Compound  Symmetry  System  Method  Total magnetic moment per atom [Bohr magnetons per atom]
La$_2$MnCo$_3$P$_4$  P$\bar{4}$m2  on the lattice of La2MnIr3P4  SCAN+rVV10  0.48